Calculations on rhombohedral Sb (R-3m) with LDA yield a shear modulus (Hill average) of 29.29 GPa, a Young's modulus (Hill average) of 71.95 GPa, an elastic constant C11 of 102.7 GPa, an elastic constant C12 of 28.10 GPa, an elastic constant C13 of 26.72 GPa and an elastic constant C33 of 51.17 GPa. Experiment gives it a shear modulus of 19 GPa, a Young's modulus of 77.8 GPa, a C11 of 99.4 GPa (single crystal, 298 K), a C12 of 31.4 GPa (trigonal, single crystal, 298 K), a C13 of 29.2 GPa (single crystal, 295 K) and a C33 of 42.7 GPa (single crystal, 293 K, ultrasonic).